First-principles data

With r²SCAN+rVV10, we obtain for Tl$_2$CaGeCl$_6$ (R-3) a valence-band separation E$_{v1}$ − E$_{v2}$ of 0.79 eV.

With r²SCAN+rVV10, we obtain for C$_{14}$H$_{14}$O$_2$Se (P-1) a valence-band separation E$_{v1}$ − E$_{v2}$ of 0.12 eV.

Calculations on Ca4GeSi (R-3m) with r²SCAN yield a valence-band separation E$_{v1}$ − E$_{v2}$ of 0.00 eV.

With r²SCAN+rVV10, we obtain for Ag$_2$ZrBr$_6$ (silver zirconium bromide) (R-3) a valence-band separation E$_{v1}$ − E$_{v2}$ of 0.00 eV.

Calculations on K2Ga2Se3 (C2/m) with r²SCAN+rVV10 yield a valence-band separation E$_{v1}$ − E$_{v2}$ of 0.83 eV.

Calculations on Cs$_4$CaU$_3$O$_{12}$ (cesium calcium uranium oxide) (Im-3m) with r²SCAN yield a valence-band separation E$_{v1}$ − E$_{v2}$ of 0.00 eV.

With r²SCAN, we obtain for Na$_3$Sc$_2$InSe$_6$ (sodium scandium indium selenide) (C2/m) a valence-band separation E$_{v1}$ − E$_{v2}$ of 0.00 eV.

Calculations on C12H17NO4 (P-1) with r²SCAN+rVV10 yield a valence-band separation E$_{v1}$ − E$_{v2}$ of 0.02 eV.

Calculations on BaHf$_{15}$O$_{31}$ (barium hafnium oxide) (P1) with r²SCAN yield a valence-band separation E$_{v1}$ − E$_{v2}$ of 0.03 eV.

Calculations on CaPb(CO$_3$)$_2$ (R-3) with r²SCAN yield a valence-band separation E$_{v1}$ − E$_{v2}$ of 0.44 eV.

Calculations on Rb2CaCeO4 (P2/m) with r²SCAN yield a valence-band separation E$_{v1}$ − E$_{v2}$ of 0.30 eV.

With r²SCAN+rVV10, we obtain for CsRbTiBr$_6$ (cesium rubidium titanium bromide) (P312) a valence-band separation E$_{v1}$ − E$_{v2}$ of 0.00 eV.

Calculations on RbScS2 (R-3m) with r²SCAN yield a valence-band separation E$_{v1}$ − E$_{v2}$ of 0.00 eV.

With r²SCAN+rVV10, we obtain for Cs$_4$Ge$_3$Br$_{10}$ (I4/mmm) a valence-band separation E$_{v1}$ − E$_{v2}$ of 0.45 eV.

With r²SCAN, we obtain for CaAg2(SeO3)2 (C2/m) a valence-band separation E$_{v1}$ − E$_{v2}$ of 0.18 eV.

Calculations on CsTlO2 (R-3m) with r²SCAN yield a valence-band separation E$_{v1}$ − E$_{v2}$ of 0.00 eV.

With r²SCAN+rVV10, we obtain for C$_{48}$H$_{26}$S$_2$ (C2) a valence-band separation E$_{v1}$ − E$_{v2}$ of 0.06 eV.

With r²SCAN+rVV10, we obtain for PbTcO$_4$I (C2/m) a valence-band separation E$_{v1}$ − E$_{v2}$ of 0.48 eV.

Calculations on K$_3$Ca$_2$PaS$_6$ (potassium calcium protactinium sulfide) (C2/m) with r²SCAN+rVV10 yield a valence-band separation E$_{v1}$ − E$_{v2}$ of 0.05 eV.

With r²SCAN, we obtain for HfTiPd2Sn2 (Pm) a valence-band separation E$_{v1}$ − E$_{v2}$ of 0.00 eV.

With r²SCAN+rVV10, we obtain for Ca(SeH)I (P6$_3$mc) a valence-band separation E$_{v1}$ − E$_{v2}$ of 0.00 eV.

With r²SCAN+rVV10, we obtain for C$_{18}$H$_4$N$_2$O$_4$ (P2$_1$/c) a valence-band separation E$_{v1}$ − E$_{v2}$ of 0.00 eV.

With r²SCAN+rVV10, we obtain for WMoSeS3 (P3m1) a valence-band separation E$_{v1}$ − E$_{v2}$ of 0.10 eV.

With r²SCAN+rVV10, we obtain for SrB$_2$Br$_8$ (C2/c) a valence-band separation E$_{v1}$ − E$_{v2}$ of 0.00 eV.